Computed values

At the rev-vdW-DF2 on r2SCAN+rVV10 geometries level, the reaction B-N + HBr → B-Br + H-N of one molecule with one B-N bond in amorphous SiBCN (hydrogen content 8 at.%, cell composition Si<sub>28</sub>B<sub>24</sub>N<sub>54</sub>C<sub>8</sub>H<sub>10</sub>) (representative site, bond length 1.43 Å, first shell of attacked B: 2 N + 1 C, first shell of leaving N: 2 B + 1 Si at 107° and 120° to the bond) (remark: barely checked against measurements; the glass is a bond-switching model; this glass's gap and easiest reactions may be those of defects; probably about 0.2 eV too low, to judge by coupled cluster on molecules; the highest of 2 saddles; the attacked bond doesn't fully break) shows a reaction barrier measured from the free molecule and the empty glass of 2.15 eV and a barrier height from the molecule's lowest-energy configuration adjacent to the bond of 2.92 eV. According to r2SCAN on r2SCAN+rVV10 geometries, the reaction P=O + HCl → P(Cl)-OH of one molecule with one P=O bond in Si<sub>28</sub>B<sub>6</sub>P<sub>4</sub>O<sub>75</sub> model of BPSG with three B and two P for every 14 Si (at an individual P=O group chosen for a low-lying transition state, bond distance 1.45 Å, target P bearing 4 O, the group's O linked to 1 P) (remark: barely checked against measurements; the glass is a bond-switching model; probably about 0.2 eV too low, to judge by coupled cluster on molecules; the highest of 2 saddles) has a reaction barrier measured from the free molecule and the empty glass of 0.79 eV and a barrier height from the molecule's lowest-energy configuration adjacent to the bond of 1.03 eV.